DFT (r2SCAN) gives Zn2AuMg6 (P-3m1, no. 164) a plasma energy ħω_p of 6.55 eV, an rms Fermi velocity ⟨v_F²⟩^(1/2) of 10.2 ×10⁵ m/s, an interconnect figure of merit ρλ of 12.3 ×10⁻¹⁶ Ω m², a minimum plasma frequency of 5.92 eV, a largest intraband plasma frequency of 6.85 eV and a ρ × λ (best axis) of 11.4 ×10⁻¹⁶ Ω m².
DFT (r2SCAN) gives PrMgNi4 (F-43m) a plasma energy ħω_p of 3.34 eV, an rms Fermi velocity ⟨v_F²⟩^(1/2) of 3.47 ×10⁵ m/s, an interconnect figure of merit ρλ of 16.3 ×10⁻¹⁶ Ω m² and a spin polarization of the current of -31 %.